formula	symmetry	functional	elastic stiffness constant C44 [GPa]	Poisson's ratio from the Hill-averaged bulk and shear moduli	vL (polycrystal) [km s⁻¹]	isotropic aggregate VS [km s⁻¹]	Debye temperature from elastic constants [K]
Rb4STe	R-3m	MACE-MPA-0+D3(BJ) (machine-learned potential)	7.14	0.328	2.708	1.370	129.5